Computed values

Task: estimate the LAK ΔSCF on r2SCAN geometries result for a Zn atom (neighbours O at 1.88, 1.90, 1.92 and 2.21 Å; nearest metal Zn at 2.94 Å; 2.33 Å from the defect) at interstitial H (charge +1; as a hydroxyl; nearest metals Zn at 2.3 Å, Ga at 2.5 Å, Ga at 2.6 Å, Zn at 2.7 Å and Ga at 3.1 Å) in amorphous In-Ga-Zn oxide (In:Ga:Zn = 1:3:6) (remark: not checked against measurements; a learned potential made the glass; without the cell's charged background, about 0.2 eV higher per unit of positive charge).
Answer: Zn 2p binding energy relative to the average for zinc in the defect-free film 0.19 eV

Task: estimate the r2SCAN ΔSCF result for a Zn atom (neighbours O at 1.92, 1.94 and 1.95 Å; H at 1.65 Å; nearest metal In at 2.90 Å; 1.65 Å from the defect) at an O vacancy holding one H (charge +1; as H on metal; the missing O was bonded to 3 In and 1 Zn; nearest metals Zn at 1.8 Å, In at 2.2 Å, In at 2.3 Å, In at 2.8 Å and In at 2.9 Å) in amorphous In-Zn oxide (In:Zn = 1:1) (remark: not checked against measurements; a learned potential made the glass; without the cell's charged background, about 0.2 eV higher per unit of positive charge).
Answer: Zn 2p binding energy relative to the average for zinc in the defect-free film 0.50 eV

Task: estimate the HSE06 ΔSCF on r2SCAN geometries result for a Zn atom (with a share of the trapped electrons; neighbours O at 2.01, 2.04 and 2.09 Å; nearest metal In at 2.84 Å; 1.75 Å from the defect) at an O vacancy holding one H (charge -1; as H on metal; the missing O was bonded to 2 In and 2 Zn; nearest metals Zn at 1.8 Å, In at 1.8 Å, Zn at 2.3 Å, In at 2.3 Å and Zn at 3.3 Å) in amorphous In-Zn oxide (In:Zn = 2:1) (remark: not checked against measurements; a learned potential made the glass; the structure isn't a minimum in HSE06; it may ionize in a larger cell; metals trap two of the electrons, and in HSE06 such forms are almost never as stable as charge +1; without the cell's charged background, about 0.2 eV higher per unit of positive charge).
Answer: Zn 2p binding energy relative to the average for zinc in the defect-free film -0.22 eV

Task: estimate the r2SCAN ΔSCF result for a Zn atom (neighbours O at 1.91, 1.99 and 2.05 Å; H at 1.69 Å; nearest metal Ga at 2.89 Å; 1.69 Å from the defect) at an O vacancy holding one H (charge -1; as H on metal; the missing O was bonded to 1 Ga and 3 Zn; nearest metals Ga at 1.6 Å, Zn at 1.7 Å, Zn at 2.1 Å, Zn at 2.2 Å and Zn at 3.0 Å) in amorphous Ga-Zn oxide (Ga:Zn = 1:5) (remark: not checked against measurements; a learned potential made the glass; it may ionize in a larger cell; metals trap two of the electrons, and in HSE06 such forms are almost never as stable as charge +1; without the cell's charged background, about 0.2 eV higher per unit of positive charge).
Answer: Zn 2p binding energy relative to the average for zinc in the defect-free film 0.25 eV

Task: estimate the LAK ΔSCF on r2SCAN geometries result for a Zn atom (with a share of the trapped electrons; neighbours O at 2.00, 2.01 and 2.13 Å; nearest metal Ga at 2.45 Å; 1.63 Å from the defect) at an O vacancy (charge 0; the missing O was bonded to 2 In, 1 Ga and 1 Zn; nearest metals Zn at 1.6 Å, Ga at 1.7 Å, In at 2.4 Å, In at 2.6 Å and In at 3.5 Å) in amorphous In-Ga-Zn-O (In:Ga:Zn = 2:3:1) (remark: not checked against measurements; a learned potential made the glass).
Answer: Zn 2p binding energy relative to the average for zinc in the defect-free film 0.12 eV

Task: estimate the LAK ΔSCF on r2SCAN geometries result for a Zn atom (neighbours O at 1.85, 1.88 and 1.92 Å; nearest metal Ga at 3.01 Å) in amorphous Ga-Zn mixed oxide with a molar Ga-to-Zn ratio of 1:2 (defect-free, quenched sample 5) (remark: not checked against measurements; a learned potential made the glass).
Answer: Zn 2p binding energy relative to the average for zinc in the defect-free film 0.25 eV

Q: What does HSE06 ΔSCF on r2SCAN geometries give for a Zn atom (neighbours O at 1.91, 1.93 and 2.00 Å; H at 1.75 Å; nearest metal Zn at 2.82 Å; 1.75 Å from the defect) at an O vacancy holding one H (charge -1; as H on metal; the missing O was bonded to 1 In and 3 Zn; nearest metals Zn at 1.7 Å, Zn at 1.9 Å, Zn at 2.0 Å, In at 2.4 Å and Zn at 3.6 Å) in amorphous In-Ga-Zn oxide (In:Ga:Zn = 1:1:4) (remark: not checked against measurements; a learned potential made the glass; it may ionize in a larger cell; metals trap two of the electrons, and in HSE06 such forms are almost never as stable as charge +1; includes a lasting rearrangement of the glass; without the cell's charged background, about 0.2 eV higher per unit of positive charge)?
A: The Zn 2p binding energy relative to the average for zinc in the defect-free film is 0.17 eV.

Task: estimate the HSE06 ΔSCF on r2SCAN geometries result for a Zn atom (with a share of the trapped electrons; neighbours O at 1.89, 1.98 and 2.48 Å; nearest metal Ga at 2.30 Å; 4.29 Å from the defect) at an O vacancy holding one H (charge -1; as H on metal; the missing O was bonded to 3 Ga; nearest metals Ga at 1.5 Å, Ga at 2.0 Å, Zn at 2.7 Å, Ga at 2.8 Å and Zn at 3.4 Å) in amorphous Ga-Zn mixed oxide with a molar Ga-to-Zn ratio of 2:1 (remark: not checked against measurements; a learned potential made the glass; metals trap two of the electrons; without the cell's charged background, about 0.2 eV higher per unit of positive charge).
Answer: Zn 2p binding energy relative to the average for zinc in the defect-free film -0.50 eV

Task: estimate the r2SCAN ΔSCF result for a Zn atom (neighbours O at 1.90, 1.95 and 1.96 Å; H at 1.71 Å; nearest metal Ga at 2.85 Å; 1.71 Å from the defect) at interstitial H (charge -1; as H on metal; nearest metals Zn at 1.7 Å, Ga at 1.7 Å, Zn at 2.6 Å, Ga at 3.2 Å and In at 3.3 Å) in amorphous In-Ga-Zn oxide (In:Ga:Zn = 1:1:2) (remark: not checked against measurements; a learned potential made the glass; usually not the lowest form at this charge; includes a lasting rearrangement of the glass; without the cell's charged background, about 0.2 eV higher per unit of positive charge).
Answer: Zn 2p binding energy relative to the average for zinc in the defect-free film -0.17 eV

Q: What does r2SCAN ΔSCF give for a Zn atom (neighbours O at 1.99, 2.04, 2.04, 2.07 and 2.08 Å; nearest metal Ga at 2.94 Å) in amorphous In-Ga-Zn-O (In:Ga:Zn = 1:4:1) (defect-free, quenched sample 5) (remark: not checked against measurements; a learned potential made the glass)?
A: The Zn 2p binding energy relative to the average for zinc in the defect-free film is -0.63 eV.

Task: estimate the r2SCAN ΔSCF result for the nearest metal to an H on metal at interstitial H (charge -1) in amorphous In-Ga-Zn oxide (In:Ga:Zn = 2:1:2) (remark: not checked against measurements; a learned potential made the glass; without the cell's charged background, about 0.2 eV higher per unit of positive charge; some sites include a lasting rearrangement of the glass; most sites probably have a lower form).
Answer: Zn 2p core-level binding energy shift relative to the Zn average in the defect-free film, averaged over the 12 sites bonded to 3 O and 1 H -0.02 eV and Zn 2p core-level binding energy shift relative to the Zn average in the defect-free film, averaged over the 4 sites bonded to 4 O and 1 H -0.21 eV

Task: estimate the HSE06 ΔSCF on r2SCAN geometries result for a Zn atom (neighbours O at 1.99, 2.00, 2.04, 2.10 and 2.29 Å; nearest metal Zn at 2.57 Å) in amorphous In-Zn mixed oxide with a molar In-to-Zn ratio of 1:2 (defect-free, quenched sample 6) (remark: not checked against measurements; a learned potential made the glass).
Answer: Zn 2p binding energy relative to the average for zinc in the defect-free film -0.01 eV

Task: estimate the HSE06 ΔSCF on r2SCAN geometries result for a pair made of a substitutional Te atom and a substitutional Zn atom in silicon (Si) (charge 0, atom: Zn with 3 Si at 2.32 Å and 1 Te at 2.67 Å, part of the defect) (remark: such values missed their lab check, which had only other elements; one k-point can split like atoms by about 0.3 eV).
Answer: Zn 2p core-level binding energy shift relative to substitutional Zn on the Si site in charge state -2 1.05 eV

Task: estimate the LAK ΔSCF on r2SCAN geometries result for a Zn atom (neighbours O at 1.90, 2.00 and 2.04 Å; H at 1.66 Å; nearest metal Ga at 2.80 Å; 1.66 Å from the defect) at an O vacancy with one H 3.5 Å away (charge -1; as H on metal; the missing O was bonded to 1 In and 3 Zn; the metals nearest to the vacant site are In at 1.6 Å, In at 1.8 Å, Zn at 2.0 Å, Zn at 3.6 Å and In at 3.9 Å) in amorphous InGaZnO4 generated with a cooling rate of 270 K/ps (remark: not checked against measurements; a learned potential made the glass; metals trap two of the electrons, and in HSE06 such forms are almost never as stable as charge +1; includes a lasting rearrangement of the glass; without the cell's charged background, about 0.2 eV higher per unit of positive charge).
Answer: Zn 2p binding energy relative to the average for zinc in the defect-free film 0.39 eV

Q: What does r2SCAN ΔSCF give for the nearest metal to an H on metal at interstitial H (charge -1) in amorphous In-Zn mixed oxide with a molar In-to-Zn ratio of 5:1 (remark: not checked against measurements; a learned potential made the glass; without the cell's charged background, about 0.2 eV higher per unit of positive charge; some sites include a lasting rearrangement of the glass; most sites probably have a lower form)?
A: The Zn 2p binding energy minus its mean value in the defect-free film (averaged over 5 Zn sites) is -0.07 eV, the minimum Zn 2p core-level binding-energy shift over 5 Zn sites (relative to the Zn mean in the defect-free film) is -0.25 eV and the Zn 2p core-level binding energy shift relative to the Zn average in the defect-free film (maximum over 5 sites where the atom is Zn) is 0.12 eV.

Task: estimate the LAK ΔSCF on r2SCAN geometries result for a Zn atom (with a share of the trapped electrons; neighbours O at 1.97, 2.09 and 2.12 Å; nearest metal In at 2.55 Å; 4.7 Å from the defect) at interstitial H (charge -1; as a hydroxyl; nearest metals In at 2.6 Å, Zn at 2.7 Å, In at 2.7 Å, Zn at 2.9 Å and Zn at 2.9 Å) in amorphous In-Zn mixed oxide with a molar In-to-Zn ratio of 1:3 (remark: not checked against measurements; a learned potential made the glass; it may ionize in a larger cell; metals trap two of the electrons, and in HSE06 such forms are almost never as stable as charge +1; includes a lasting rearrangement of the glass; without the cell's charged background, about 0.2 eV higher per unit of positive charge).
Answer: Zn 2p binding energy relative to the average for zinc in the defect-free film 0.27 eV

Q: What does HSE06 ΔSCF on r2SCAN geometries give for a pair made of Si replacing Ga and Zn replacing Ga in gallium(III) phosphide (GaP) (charge 0, atom: Zn with 4 P at 2.34 to 2.39 Å, part of the defect) (remark: such values missed their lab check, which had only other elements; one k-point can split like atoms by about 0.3 eV)?
A: The Zn 2p core-level binding energy shift relative to substitutional Zn on the Ga site in charge state -1 is 0.36 eV.

Q: What does LAK ΔSCF on r2SCAN geometries give for a random atom in amorphous In-Ga-Zn-O (In:Ga:Zn = 1:3:2) (defect-free) (remark: not checked against measurements; a learned potential made the glass)?
A: The mean shift in Zn 2p core-electron binding energy (ΔCEBE) across 16 sites, measured from the zinc average in the defect-free film is -0.04 eV, the Zn 2p chemical shift with respect to the average Zn 2p binding energy in the defect-free film, lowest of 16 sites is -0.43 eV, the highest of 16 site-resolved zinc 2p binding-energy shifts, with the zinc mean in the defect-free film taken as zero is 0.36 eV, the 1σ scatter in ΔEB(Zn 2p) over 16 sites is 0.22 eV and the mean shift in Zn 2p core-electron binding energy (ΔCEBE) across the 9 sites whose first coordination shell is 4 O, measured from the Zn average in the defect-free film is -0.02 eV.